{"formula": "amorphous Lu0.6Sr0.4O0.79N0.34 on GaN", "xc": "r²SCAN with hybrid band edges", "remark": "a learned potential made the glass; this method failed a lab check: barrier for electrons", "electron injection barrier [eV]": 0.67}